First-principles data

Crystal; Symmetry; System; experiment; Method; Remark; Result
CrNb3S6; P6322; neutral Cr vacancy, 40-atom cell; -; DFT-PBEsol; -; "density of states within about 0.4 eV of the Fermi energy 0.332 states/eV per atom; spin polarization near EF 21.29 %; total magnetic moment per cell 7.365 μ_B; largest on-site spin moment 2.438 μ_B"
FeB-type YNi; -; -; -; DFT-PBE; doubtful: it includes the strain energy of another functional's geometry; formation energy from the elements -0.4 eV per atom
Be5CdO6; Cm; neutral Be vacancy (site 1 of 5), 36-atom supercell, elemental reference states; -; DFT (LDA); -; energy of formation 8.7 eV
Sc3B2Al3N8; Pm; -; -; DFT-HSE06; -; calculated Eg 3.2 eV
CoNiGeSi; Pmm2; (110) surface, 6.7 Å film; -; DFT-PBEsol; doubtful: the cell's symmetry or starting geometry may have kept it from a lower structure; E_vac − EF 4.8 eV
demicheleite-(Cl) (BiSCl); Pnma; neutral S vacancy, 24-atom supercell, elemental reference states; -; MACE-MPA-0 (machine-learned potential); doubtful: it includes the strain energy of another functional's geometry; energy of formation 1.4 eV
hcp Pd(10-10) surface; P63/mmc; thickness t = 14.1 Å; Pd (fcc, Fm-3m): mean surface energy = 2.1 J/m²; DFT-PBEsol; -; E_surf 1.7 J/m^2
MnNbC2; P63/mmc; (10-10) surface, 4.9 Å film; -; DFT-r2SCAN; doubtful; E_vac − EF 4.6 eV
SiO2; P6322; -; SiO2 (alpha quartz, P3121): formation enthalpy = -910.94 kJ/mol; DFT-r2SCAN; -; formation energy from the elements -3.0 eV per atom
face-centered tetragonal In(1 1 0) surface; -; thickness t = 21.9 Å; -; DFT-PBE; doubtful; density of states within about 0.2 eV of the Fermi energy 0.531 states/eV per atom
In2GaSb3; Cm; Sn substitutional on Ga, 1 out of 5; -; r2SCAN+D3(BJ); doubtful: it includes the strain energy of another functional's geometry; ΔE_sub 0.7 eV
HfZr3Al12; Amm2; -; -; DFT-r2SCAN; -; formation energy from the elements -0.5 eV per atom
CsSrCl3; Cmcm; (110) surface, 16.5 Å film; -; DFT-PBEsol; -; "average nearest-neighbour interatomic distance 2.927 Å; slab thickness between the outermost nuclei 14.76 Å; minimum nearest-neighbour distance 2.732 Å"
HfZrO4(0 0 1) surface; P21; thickness t = 15.6 Å; -; DFT-PBEsol; -; "average nearest-neighbour interatomic distance 2.047 Å; slab thickness between the outermost nuclei 14.88 Å; minimum nearest-neighbour distance 1.918 Å"
MnNiF4; Cmmm; -; -; PBE+U; -; largest on-site spin moment 4.637 μ_B
MgSn5O6; -; 2D form; -; DFT-HSE06; doubtful; CBM depth below vacuum 2.5 eV